| Crystal | System | Functional | Remark | Result |
|---|---|---|---|---|
| N on O's site near the interface of amorphous HfO2 on amorphous InGaZn4O7 | 5.5 Å into the amorphous HfO2 from interface 2, at a site bonded to 4 Hf | HISS | one site in one model; a metastable level in HSE06; includes a wider rearrangement of the stack; not converged with the cell's size; the same calculation in HSE06 missed its lab check | +4/+3 trap level above the valence band edge of amorphous InGaZn<sub>4</sub>O<sub>7</sub> 3.09 eV; +3/+2 trap level above the valence band edge of amorphous InGaZn<sub>4</sub>O<sub>7</sub> 2.89 eV; +2/+1 trap level above the valence band edge of amorphous InGaZn<sub>4</sub>O<sub>7</sub> 3.02 eV; +1/0 trap level above the valence band edge of amorphous InGaZn<sub>4</sub>O<sub>7</sub> 3.21 eV |
| O vacancy with 2 neighboring O replaced by 2 N, near the a-Al<sub>2</sub>O<sub>3</sub>/a-InGaZn<sub>4</sub>O<sub>7</sub> interface | 0.1 Å into the amorphous Al2O3 from interface 1 | HISS | one site in one model; involves a charge at which two N have bonded as N2 or its anion; the defect moves or rebonds away from this site; includes a wider rearrangement of the stack; the same calculation in HSE06 missed its lab check | +6/+5 trap level above the valence band edge of amorphous InGaZn<sub>4</sub>O<sub>7</sub> 1.68 eV; +5/+4 trap level above the valence band edge of amorphous InGaZn<sub>4</sub>O<sub>7</sub> 1.96 eV; +5/+3 trap level above the valence band edge of amorphous InGaZn<sub>4</sub>O<sub>7</sub> 1.91 eV |